DFT results

* As₂BaBe₂ (I4/mmm): DFT-r2SCAN orientationally averaged effective hole mass (harmonic average) 0.186 m_0
* AuPSr₂ (Fm-3m): mTASK orientationally averaged effective hole mass (harmonic average) 0.217 m_0
* Au₂GeSe₃ (Cc): SCAN+rVV10 orientationally averaged effective hole mass (harmonic average) 0.716 m_0
* ordered Mg₀.₈Zn₀.₂O (R-3m): TASK orientationally averaged effective hole mass (harmonic average) 1.354 m_0
* N₈SiZr₅ (R-3m): GLLB-SC orientationally averaged effective hole mass (harmonic average) 0.747 m_0
* CaAlAsO (P63mc): DFT-PBEsol orientationally averaged effective hole mass (harmonic average) 0.324 m_0, shear modulus (VRH average) 42.95 GPa, polycrystalline Young's modulus (Hill) 107.4 GPa, elastic stiffness c11 141.0 GPa, elastic stiffness c12 49.02 GPa
* H₄TeY₂ (R-3m): vdW-DF-cx orientationally averaged effective hole mass (harmonic average) 0.126 m_0, shear modulus (VRH average) 58.50 GPa, polycrystalline Young's modulus (Hill) 141.0 GPa, elastic stiffness c11 172.8 GPa, elastic stiffness c12 39.95 GPa
* AuIRb₂ (R-3m): DFT (LDA) (remark: doubtful) orientationally averaged effective hole mass (harmonic average) 0.881 m_0
* Ba₃CdO₈Sn₂ (Pm): DFT-r2SCAN orientationally averaged effective hole mass (harmonic average) 2.264 m_0, frequency of the highest optical mode at Γ in the computed cell 589.9 1/cm, energy relative to the composition-weighted average of Ba₂SnO₄ and Cd₂SnO₄ in their Pbam forms 17.53 meV atom⁻¹
* AgLaTe₂ (P2₁2₁2₁): DFT-PBEsol orientationally averaged effective hole mass (harmonic average) 0.364 m_0, shear modulus (VRH average) 17.63 GPa, polycrystalline Young's modulus (Hill) 46.26 GPa, frequency of the highest optical mode at Γ in the computed cell 169.7 1/cm, ν (Hill average) 0.312, longitudinal wave speed cL in a polycrystal 3.108 km/s
* CsRbO2 (Imm2): DFT-PBEsol orientationally averaged effective hole mass (harmonic average) 1.793 m_0, shear modulus (VRH average) 6.25 GPa, polycrystalline Young's modulus (Hill) 17.40 GPa, ν (Hill average) 0.391, longitudinal wave speed cL in a polycrystal 2.817 km/s
* Ba₆Bi₃Br₂I (C2/m): DFT-r2SCAN orientationally averaged effective hole mass (harmonic average) 0.590 m_0
* CaLi₂Sb₂Sr (P-3m1): TASK orientationally averaged effective hole mass (harmonic average) 0.262 m_0
* In₂LiNbO₆ (R3): r²SCAN+D3(BJ)-ATM orientationally averaged effective hole mass (harmonic average) 2.172 m_0
* AgCu₂Se₄V (P-42m): DFT-PBEsol orientationally averaged effective hole mass (harmonic average) 0.576 m_0, shear modulus (VRH average) 17.61 GPa, polycrystalline Young's modulus (Hill) 45.20 GPa, elastic stiffness c11 72.33 GPa, elastic stiffness c12 18.48 GPa
* NbIrPb (F-43m): WC (remark: doubtful) orientationally averaged effective hole mass (harmonic average) 0.723 m_0
* KO₂Rh (P-3m1): r²SCAN+D3(BJ)-ATM orientationally averaged effective hole mass (harmonic average) 3.436 m_0
* As₄MgSi₂Zn (I-4): GLLB-SC orientationally averaged effective hole mass (harmonic average) 0.242 m_0
* CdO₆SeSn (P312): DFT-PBEsol (remark: doubtful) orientationally averaged effective hole mass (harmonic average) 1.405 m_0
* Li2Na2SeTe (P4mm): LAK (remark: doubtful) orientationally averaged effective hole mass (harmonic average) 0.676 m_0
* Ag₆Au₂SeTe₃ (R3): DFT-r2SCAN orientationally averaged effective hole mass (harmonic average) 0.875 m_0, frequency of the highest optical mode at Γ in the computed cell 200.6 1/cm, energy relative to the composition-weighted average of Ag₃AuSe₂ and Ag₃AuTe₂ in their R32 forms 0.724 meV atom⁻¹
* Ba₃O₆Pd₂Ra (C2): r²SCAN+rVV10 (remark: doubtful: the gap is so narrow that the bands may be inverted) orientationally averaged effective hole mass (harmonic average) 1.774 m_0
* Ag₂GaScSe₂Te₂ (C2): DFT-r2SCAN orientationally averaged effective hole mass (harmonic average) 0.680 m_0
* AuCoK₂O₄ (Pm): DFT-PBEsol (remark: doubtful) orientationally averaged effective hole mass (harmonic average) 9.273 m_0